Computed values

With DFT-r2SCAN, we obtain for the (110) surface of Li6MgO4 [Fd-3m] (another cut) a surface energy of 0.9 J/m2.
With DFT-r2SCAN, we obtain for the orthorhombic perovskite TcSrO$_{3}$(011) surface [Pnma, No. 62] a surface energy of 1.7 J/m2.
Calculations on the Pt$_{5}$TiSi(113) surface [P4/mmm, No. 123] with DFT (LDA) yield a surface energy of 2.2 J/m2.
Calculations on the Sn$_{3}$Al$_{2}$Ir$_{3}$Ru$_{3}$Ta$_{5}$Li$_{2}$(10$\bar{1}$) surface [C2, No. 5] with DFT-r2SCAN (remark: may be polar) yield a surface energy of 2.3 J/m2.